Calculations on CoLuNa2F7 (#74) with PBE+U yield a total magnetic moment per atom of 0.00 μB per atom.
With PBE, we obtain for Ni2CoFeB4 (#25) (Pmm2 order with 20% unlike pairs) a total magnetic moment per atom of 0.17 μB per atom.
Calculations on Ba4Ni3F14 (P-62m) with PBE+U yield a total magnetic moment per atom of 0.10 μB per atom.
Calculations on BiMn2AgO4 (#129) with PBE+U yield a total magnetic moment per atom of 0.00 μB per atom.
With AM05, we obtain for Mn2ScSb2 (#164) (-2.4% biaxial strain in the (0001) plane) a total magnetic moment per atom of 0.00 μB per atom.
With PBEsol, we obtain for NiCoFe2 (#47) (+0.5% uniaxial strain along [010]) a total magnetic moment per atom of 1.77 μB per atom.
Calculations on FeLa2O4 (#139) with AM05 yield a total magnetic moment per atom of 0.42 μB per atom.
With revPBE, we obtain for CoFeMo4B4 (#83) (-2% biaxial strain in the (110) plane) a total magnetic moment per atom of 0.19 μB per atom.
With r2SCAN, we obtain for NiCoMn (#156) (-1.5% biaxial strain in the (0001) plane) (remark: doubtful) a total magnetic moment per atom of 1.56 μB per atom.
With r2SCAN, we obtain for Sb2Cr2O7 (#227) a total magnetic moment per atom of 0.73 μB per atom.
Calculations on Cu2NiCo2 (#160) (-1% biaxial strain in the (0001) plane) with PBEsol yield a total magnetic moment per atom of 0.71 μB per atom.
Calculations on GaFe3C (#221) with PBE yield a total magnetic moment per atom of 0.64 μB per atom.